First-principles data

[DD-r²SCAN] beta-gallium sesquioxide, Zr–vacancy defect pair (Zr_{Ga}–V_{Ga}), Ga sites: CN = 4 to O, d_avg = 1.84 Å, and CN = 4 to O, d_avg = 1.84 Å, M = 2 μB (q = 0), 1 μB (q = -1) (remark: it has rearranged away from the named sites; one charge is never the lowest (negative U)): generalized coordinate change ΔQ, charge states 0/-1 = 2.74 amu^½ Å, maximum displacement of any atom between the q = 0 and q = -1 geometries = 0.21 Å
[r²SCAN on r²SCAN+rVV10 geometries] bare m-ZrO2(-111) surface, surface Zr atom (bonded to 6 O, and to Cl of the adsorbate; 1.3 Å below the adsorbate-free surface's top heavy atom; one of 4 alike) beside the adsorbed product of the step TiCl3* → TiCl2* + Cl* (earlier: TiCl4 dissociates at its bond to Cl), areal coverage of 0.75 per square nanometer (remark: the product may have lower forms): ground-state QTAIM charge of Zr = 2.62 e, Bader charge on Zr in the core-hole state, including the charge of the hole = 2.65 e, spread of initial-state Zr 3d5/2 binding-energy shifts over like sites (maximum minus minimum) = 0.35 eV
[HSE06 on r²SCAN geometries] amorphous 5:1:3 indium-gallium-zinc oxide, O atom (bonded to 2 In and 2 Zn; 3.07 Å from the defect) at interstitial H (charge +1; as a hydroxyl; nearest metals In at 2.5 Å, In at 2.6 Å, Zn at 2.6 Å, In at 2.7 Å and Zn at 2.7 Å) (remark: such values missed their lab check; a learned potential made the glass): electric quadrupole coupling constant C_Q of the O-17 nucleus = -2.44 MHz
[binary-encounter-Bethe (BEB) theory on G0W0 levels//ωB97X-D3(BJ)] gaseous Ru(CO)3(N2), name: tricarbonyl(dinitrogen)ruthenium (remark: not checked against measurements): peak total electron-impact ionisation cross-section = 18.5 Å², electron kinetic energy at the ionisation cross-section peak (E_peak) = 86 eV
[GGA-PBEsol] Y-doped layered hexagonal ZnO with charge-compensating cation vacancies (Y on 12.5%, vacancies on 6.25% of cation sites), layers held flat, zero stress, one Zn39Y6O48 special quasirandom structure (SQS) (remark: not checked against measurements): relative energy with respect to the wurtzite phase = 120.1 meV per formula unit
[r²SCAN] amorphous In-Ga-Zn oxide (In:Ga:Zn = 1:2:1), O atom (neighbours Ga at 1.85 Å (which has 4 O), Ga at 1.86 Å (4 O), Zn at 2.00 Å (4 O); 3.36 Å from the defect) at an O vacancy (charge +2; the missing O was bonded to 2 Ga and 1 Zn; nearest metals Zn at 2.1 Å, Ga at 2.3 Å, Ga at 2.9 Å, Ga at 3.0 Å and Zn at 3.7 Å) (remark: not checked against measurements; a learned potential made the glass; without the cell's charged background, about 0.2 eV higher per unit of positive charge; with the core hole its sign may differ): O 1s binding energy shift in the initial-state approximation, relative to the O mean in the pristine film = 0.02 eV, O 1s binding energy shift without final-state effects, relative to the same atom in the absence of the defect = -0.42 eV
[RPBE] tungstenite (tungsten(IV) sulfide) (P63/mmc), C–N defect pair (C_{S}–N_{S}), 2H polytype, lattice parameters from experiment, C3v defect in the -1 charge state: length of the defect's C-N bond = 1.697 Å
[r²SCAN with HSE06 band edges] MgZn3Se4 (P-43m), substitutional H on the Se site (H_{Se}), ordered phase of the alloy (remark: the host's gap may be too narrow; this method missed its lab check): trap level E_t − E_v (+/-) = 2.15 eV, trap depth E_c − E_t (+/-) = 0.48 eV
[HSE06 on r²SCAN geometries] Ga-Zn-O in the amorphous phase (Ga:Zn at. ratio 1:1), Ga atom (bonded to 5 O; 3.86 Å from the defect) at an O vacancy (charge 0; the missing O was bonded to 1 Ga and 3 Zn; nearest metals Zn at 1.4 Å, Zn at 1.8 Å, Zn at 2.1 Å, Ga at 2.2 Å and Ga at 3.5 Å) (remark: such values missed their lab check; a learned potential made the glass): gallium-71 quadrupolar coupling C_Q = -22.7 MHz
[r²SCAN on HSE06 geometries] hexagonal boron nitride, Be–Si defect pair (Be_{B}–Si_{B}), at the measured lattice, charge -1, spin 1/2, about C1 symmetry, nucleus: N with 1 B at 1.40 Å, 1 Be at 1.57 Å and 1 Si at 1.66 Å, 1.66 Å from the atom with the most spin (remark: this charge is never the stable one; in a test radical the isotropic part was over 25% off the all-electron value): isotropic hyperfine parameter A_iso of ¹⁴N = 14.7 MHz, ¹⁴N dipolar HFCC A_dip (A∥ = A_iso + 2A_dip) = 5.56 MHz
[PBE0-D3(BJ)/SMD//B3LYP-D4] the aqueous oxidation of the Si-Ge bond of SiH(GeH3)2-GeH3 (a cluster model of SiGe) by peracetic acid with HF, 3 further explicit waters, etchant at 1 mol/L, its parts already together, one-step oxidation (remark: this method missed its lab check): Gibbs energy change ΔG for forming the prereaction complex from the separated reactants at 25 °C = 15.6 kJ mol⁻¹, transition-state Gibbs free energy relative to separated reactants, Si-O and Ge-O formation, Si-Ge and O-O cleavage and 2 H transfers at 25 °C = 107.0 kJ mol⁻¹, relative Gibbs energy of the post-reaction complex (25 °C, separated reactants as zero) = -377.7 kJ mol⁻¹
[harmonic transition-state theory on r²SCAN+rVV10//rev-vdW-DF2] reaction Al(iPr-amd)(CH3)* → Al(CH3)* + iPr-amd* on Al/Cu-terminated θ-CuAl2(101), iPr-amd: N,N'-diisopropylacetamidinate (remark: the same calculation in rev-vdW-DF2 missed its lab check on barriers; the surface itself rearranges): 200 °C forward rate constant, log10(k/s⁻¹) = -3.9, 300 °C forward rate constant, log10(k/s⁻¹) = -1.1, 400 °C forward rate constant, log10(k/s⁻¹) = 0.8, log10 of the backward rate constant in site⁻¹ s⁻¹ at 300 °C and unit coverages = 1.2
[r²SCAN] Ni2Al3 (P-3m1), one Ar atom captured by the Ni monovacancy, Ar coordinated by 6 Al and 1 Ni, host Al displaced from the lattice sites: nearest Ar–Al separation = 2.45 Å, nearest Ar–Ni separation = 2.90 Å, off-centre distance of argon from the closest ideal aluminum site (vacated) = 1.19 Å, separation between the argon atom and the closest vacant nickel lattice site = 1.4 Å
[one-shot HSE06 on r²SCAN+rVV10 orbitals and geometries] a free-standing (-111) film of 6 cation layers cut from monoclinic (P21/c) Hf0.5Zr0.5O2, Hf and Zr in alternate planes, with 2 H2O taken up on each face, doped with 1 Sr for Hf and 1 O vacancy per 44 Å² cell, dopants in the second cation layer at the face with the higher vacuum level before doping (remark: not checked against measurements; sensitive to the arrangement of H; the k-mesh can miss a band edge): ionization energy of the face with the higher pre-doping vacuum level = 6.73 eV, ionisation energy at the face with the lower vacuum level before doping = 7.33 eV, χ at the face whose vacuum level was higher before doping = 1.61 eV, electron affinity on the side that had the lower vacuum level in the undoped film = 2.21 eV, calculated bandgap energy (counting any surface states) = 5.12 eV
[r²SCAN] NiSi (nickel monosilicide) (Pnma), defect pair of interstitial hydrogen and off-center carbon substituting for nickel, MnP-type, 96 sites, 2.28 Å separation, no host atom shared as a neighbour, C surrounded by 4 Si and 1 Ni, H by 2 Ni and 1 Si (remark: not checked against measurements; may include binding to the vacancy beside C; the interaction reaches far, so further shells and periodic images may matter): binding energy of the complex (positive if association is favoured) = 0.318 eV
[HISS] O monovacancy near the interface of ZnO(11-20) capped with amorphous Al2O3, located in ZnO, interface 1 at a distance of 0.5 Å (remark: one site in one model; the same calculation in HSE06 missed its lab check): ε(+2/0) − E_VBM, ZnO = 2.74 eV